Simulation summary

Within rev-vdW-DF2, Ti(N(CH3)2)2Cl adsorbed on Al-terminated γ-TiAl(110) (remark: this method missed its lab check) is found to have a formation energy relative to Ti(s), CH4(g), NH3(g), HCl(g) and H2(g) of -0.69 eV.

Cleavage on the (100) plane of HfO2 [P21/c] (baddeleyite structure, axes a < b < c, β = 100°, cut between atomic planes 0.72 Å apart, with O outermost on both sides) was studied in r²SCAN, where its decohesion stress at 0.15 Å opening without atomic relaxation equals 26.2 GPa, its decohesion stress at 0.3 Å opening without atomic relaxation equals 37.7 GPa, its decohesion stress at 0.45 Å opening without atomic relaxation equals 40.7 GPa, its decohesion stress at 0.6 Å opening without atomic relaxation equals 38.7 GPa, its decohesion stress at 0.8 Å opening without atomic relaxation equals 33.0 GPa and its decohesion stress at 1.05 Å opening without atomic relaxation equals 24.5 GPa.